Calculated properties

formula	system	method	remark	quadrupole coupling C_Q of ⁶⁷Zn [MHz]
amorphous InGaZnO4 cooled from the melt at 270 K/ps	Zn atom (bonded to 4 O at 1.92 to 2.00 Å), defect-free, quenched sample 7	LAK on r²SCAN geometries	such values missed their lab check; a learned potential made the glass; the sign means little, as η is near 1	-14.1